r²SCAN, against HSE06's band edges gives selenium-site arsenic (AsSe) in cesium scandium selenide CsScSe2 in C2/c a donor CTL below the CB minimum of 2.47 eV, an energy of the defect's acceptor level (E_VBM = 0) of 1.75 eV, a distance of the deepest charge transition level from the closer band edge of 1.56 eV, an acceptor-related emission peak energy of 1.26 eV and a classical carrier capture barrier ΔEb of 0.81 eV.